{"compound": "FrTlBr2", "space_group": "R-3m", "method": "r²SCAN+rVV10", "Bader volume averaged over Fr sites [Å³]": 45.1, "Bader volume averaged over Tl sites [Å³]": 34.4, "Bader volume averaged over Br sites [Å³]": 43.6}
{"compound": "SrRh3Ga2", "space_group": "P6/mmm", "method": "r2SCAN", "Bader volume averaged over Sr sites [Å³]": 17.9, "Bader volume averaged over Rh sites [Å³]": 20.4, "Bader volume averaged over Ga sites [Å³]": 13.4}
{"compound": "Ba6N3Te", "space_group": "P21/m", "method": "r²SCAN+rVV10", "Bader volume averaged over Ba sites [Å³]": 35.2, "Bader volume averaged over N sites [Å³]": 21.6, "Bader volume averaged over Te sites [Å³]": 53.3}
{"compound": "Y2NiRh", "space_group": "Amm2", "method": "r2SCAN", "Bader volume averaged over Y sites [Å³]": 16.3, "Bader volume averaged over Ni sites [Å³]": 22.7, "Bader volume averaged over Rh sites [Å³]": 27.4}
{"compound": "Rb2KAlCl6", "space_group": "Fm-3m", "method": "r²SCAN+rVV10", "Bader volume averaged over Rb sites [Å³]": 30.7, "Bader volume averaged over K sites [Å³]": 18.2, "Bader volume averaged over Al sites [Å³]": 4.1, "Bader volume averaged over Cl sites [Å³]": 33.2}
{"compound": "Ti2Pd2Pt5", "space_group": "C2/m", "method": "r2SCAN", "Bader volume averaged over Ti sites [Å³]": 9.0, "Bader volume averaged over Pd sites [Å³]": 14.8, "Bader volume averaged over Pt sites [Å³]": 17.6}
{"compound": "Sc2ZnGa3", "space_group": "P3m1", "method": "r2SCAN", "Bader volume averaged over Sc sites [Å³]": 12.0, "Bader volume averaged over Zn sites [Å³]": 18.1, "Bader volume averaged over Ga sites [Å³]": 20.8}
{"compound": "Ni2Pd6Ag", "space_group": "P-6m2", "method": "r2SCAN", "Bader volume averaged over Ni sites [Å³]": 11.2, "Bader volume averaged over Pd sites [Å³]": 15.7, "Bader volume averaged over Ag sites [Å³]": 15.2}
{"compound": "YAsS", "space_group": "I4/mmm", "method": "r2SCAN", "Bader volume averaged over Y sites [Å³]": 14.2, "Bader volume averaged over As sites [Å³]": 22.8, "Bader volume averaged over S sites [Å³]": 25.3}
{"compound": "copper ferrite (CuFe2O4)", "space_group": "P4122", "method": "r²SCAN+U", "Bader volume averaged over Cu sites [Å³]": 8.7, "Bader volume averaged over Fe sites [Å³]": 8.5, "Bader volume averaged over O sites [Å³]": 12.1}
{"compound": "TlSrCrCl6", "space_group": "P-31c", "method": "r²SCAN+U+rVV10", "Bader volume averaged over Tl sites [Å³]": 32.0, "Bader volume averaged over Sr sites [Å³]": 19.4, "Bader volume averaged over Cr sites [Å³]": 9.2, "Bader volume averaged over Cl sites [Å³]": 32.9}
{"compound": "Ba4Hg3Tl", "space_group": "I4/mmm", "method": "r2SCAN", "Bader volume averaged over Ba sites [Å³]": 30.8, "Bader volume averaged over Hg sites [Å³]": 41.9, "Bader volume averaged over Tl sites [Å³]": 45.3}
{"compound": "potassium scandium molybdate (KScMo2O8)", "space_group": "P-3m1", "method": "r2SCAN", "Bader volume averaged over K sites [Å³]": 19.7, "Bader volume averaged over Sc sites [Å³]": 8.4, "Bader volume averaged over Mo sites [Å³]": 11.4, "Bader volume averaged over O sites [Å³]": 18.7}
{"compound": "Sc6Pd5Cu", "space_group": "Immm", "method": "r2SCAN", "Bader volume averaged over Sc sites [Å³]": 11.0, "Bader volume averaged over Pd sites [Å³]": 25.1, "Bader volume averaged over Cu sites [Å³]": 21.1}
{"compound": "La3Au8Ga3", "space_group": "C2/m", "method": "r2SCAN", "Bader volume averaged over La sites [Å³]": 21.1, "Bader volume averaged over Au sites [Å³]": 23.6, "Bader volume averaged over Ga sites [Å³]": 14.8}
{"compound": "La2ScAu3Ga4", "space_group": "P-4m2", "method": "r2SCAN", "Bader volume averaged over La sites [Å³]": 22.9, "Bader volume averaged over Sc sites [Å³]": 12.4, "Bader volume averaged over Au sites [Å³]": 27.0, "Bader volume averaged over Ga sites [Å³]": 18.7}